Simulation summary

| Compound | Space group | Functional | Remark | Formation energy [eV/atom] | experiment |
|---|---|---|---|---|---|
| Ga6BSi2 | P-62m | PET-OMat-S (machine-learned potential) | - | 0.3 | - |
| Fe3Co | R-3m, #166 | MACE-MPA-0 (machine-learned potential) | - | 0.0 | - |
| RbMnOF3 | Pbam, #55 | PBE+U | - | -2.5 | - |
| TiNbAl2 | Pmmm | DFT-PBEsol | - | -0.4 | - |
| ScSn2NbO6 | P4/mmm, #123 | DFT-PBEsol | - | -2.2 | - |
| GeSc2Te4 | I-4m2, #119 | DFT-PBE | - | -0.8 | - |
| Ti4NbN5 | I4/m, #87 | DFT-PBE | - | -1.6 | - |
| YZrNO2 | Pmma, #51 | MACE-MPA-0 (machine-learned potential) | - | -2.5 | - |
| rock-salt HfN | Fm-3m | MACE-MPA-0 (machine-learned potential) | - | -1.8 | formation enthalpy -88.2 kcal/mol (B1, 298 K) |
| In4PAsSb2 | Aem2, #39 | SevenNet-0 (machine-learned potential) | - | -0.2 | - |
| IrNiSi4 | R-3m, #166 | PET-OMat-S (machine-learned potential) | - | -0.4 | - |
| Li4AgCuP2 | R3m, #160 | DFT-PBE | - | -0.5 | - |
| PtFe2 | P-3m1, #164 | SevenNet-l3i5 (machine-learned potential) | - | 0.1 | - |
| Zn2Ta2O7 | C2/m, #12 | DFT-PBEsol | doubtful: it includes the strain energy of another functional's geometry | -2.2 | - |
| LuCuPI | P3m1 | PET-OMat-S+D3(BJ) (machine-learned potential) | - | -0.7 | - |
| IrAg3 | Pmm2 | DFT-PBEsol | - | 0.3 | - |